{"formula": "(100)-oriented Si0.5Ge0.5 in the 2×1 dimer reconstruction with one chemisorbed H at every dimer atom", "case": "C atom (in C12H15Ru; bonded to 2 H and 2 C; one of 2 alike) of reacted (benzene)(1,3-cyclohexadiene)ruthenium (turned into C12H15Ru (with H from the slab, on Si)), adsorbed at a surface density of 0.82 × 10¹⁴ per cm²", "xc": "HSE06 ΔSCF on r2SCAN+rVV10 geometries", "remark": "its lab check passed, but had no case like this; one random arrangement of the alloy; other products may be lower", "BE(C 1s) relative to E_vac of the surface prior to adsorption (single-line experimental calibration) [eV]": 289.71}
{"formula": "H-terminated Si(100)-(2×1) (one H per dimer atom)", "case": "C atom (in C12H30HfN3; bonded to 2 H, N and C; one of 6 alike) of the adsorbed product of the step Si-H* + Hf(NEt2)4 → Si-Hf(NEt2)3* + HNEt2, adsorbed at a surface density of 0.85 × 10¹⁴ per cm²", "xc": "r2SCAN ΔSCF on r2SCAN+rVV10 geometries", "remark": "its lab check passed, but had no case like this; the product may have lower forms", "BE(C 1s) relative to E_vac of the surface prior to adsorption (single-line experimental calibration) [eV]": 290.77}
{"formula": "CH3-functionalized α-cristobalite SiO2(101) with 4.9 Si–CH3 sites/nm²", "case": "surface C atom (bonded to 3 H, and to W of the adsorbate; 1.2 Å above the adsorbate-free surface's top heavy atom) beside reacted WF6 (split into CH3F5W (with CH3 from the slab, with no bond to the surface) and F (on Si)), adsorbed at a surface density of 0.61 × 10¹⁴ per cm²", "xc": "PBEsol ΔSCF on r2SCAN+rVV10 geometries", "remark": "its lab check passed, but had no case like this; other products may be lower", "BE(C 1s) relative to E_vac of the surface prior to adsorption (single-line experimental calibration) [eV]": 289.48}
{"formula": "Ir(111) with a quarter monolayer of O adsorbed at fcc hollows in a (2×2) pattern", "case": "C atom (in CH3Zn; bonded to 3 H and Zn) of reacted ZnMe2 (split into CH3Zn (on Ir) and CH3 (on Ir)), adsorbed at a surface density of 0.98 × 10¹⁴ per cm²", "xc": "RPBE ΔSCF on r2SCAN+rVV10 geometries", "remark": "its lab check passed, but had no case like this; other products may be lower", "binding energy Eb of the carbon 1s level with respect to the Fermi energy after calibration to one experimental line [eV]": 282.81}
{"formula": "gaseous ethylbenzene (PhEt)", "case": "C atom (bonded to H and 2 C; the highest in binding energy of 3 such; one of 2 alike), isolated, in vacuum", "xc": "HSE06 ΔSCF on r2SCAN+rVV10 geometries", "C 1s CEBE (vs. vacuum, calibrated to one measured line) [eV]": 290.16, "C 1s XPS peak shift in binding energy, referenced to C with 4 bonded H neighbours in CH4 vapour [eV]": -0.68}
{"formula": "gaseous bis(cyclopentadienyl)magnesium (MgCp2)", "case": "C atom (bonded to H, 2 C and Mg; one of 10 alike), isolated, in vacuum", "xc": "PBEsol ΔSCF on r2SCAN+rVV10 geometries", "remark": "its lab check passed, but lacked some of these elements", "C 1s CEBE (vs. vacuum, calibrated to one measured line) [eV]": 290.08, "C 1s XPS peak shift in binding energy, referenced to C with 4 bonded H neighbours in CH4 vapour [eV]": -0.76}
{"formula": "gaseous bis(1-dimethylamino-2-methyl-2-propoxo)nickel (Ni(dmamp)2)", "case": "C atom (bonded to O and 3 C; one of 2 alike), isolated, in vacuum", "xc": "RPBE ΔSCF on r2SCAN+rVV10 geometries", "remark": "its lab check passed, but lacked some of these elements", "C 1s CEBE (vs. vacuum, calibrated to one measured line) [eV]": 290.94, "C 1s XPS peak shift in binding energy, referenced to C with 4 bonded H neighbours in CH4 vapour [eV]": 0.10}
{"formula": "clean (110) surface of RuAl", "case": "C atom (bonded to 3 H and N, and to Ru of the surface; one of 4 alike) of intact adsorbed Ta(NMe2)5, adsorbed at a surface density of 1.00 × 10¹⁴ per cm²", "xc": "PBEsol ΔSCF on r2SCAN+rVV10 geometries", "remark": "its lab check passed, but had no case like this; at best metastable, as a reacted form is lower", "binding energy Eb of the carbon 1s level with respect to the Fermi energy after calibration to one experimental line [eV]": 285.07}